Computed values

According to optB88-vdW, In3Ga3P3Sb2As (Cm) (remark: doubtful: it includes the strain energy of another functional's geometry) has a mixing energy relative to InGaPAs and InGaPSb in the P1 structure of -5.777 meV/atom.

At the DFT (PBE) level, In3Ga3P3SbAs2 (Cm, #8) (remark: doubtful: it includes the strain energy of another functional's geometry) shows a mixing energy relative to InGaPAs and InGaPSb in the P1 structure of 17.54 meV/atom.